DFT results

MgZn2As2 [P-3m1] was studied in DFT-PBEsol, where its lowest optical-branch frequency at the BZ center (negative for an imaginary mode) equals 71.95 cm⁻¹.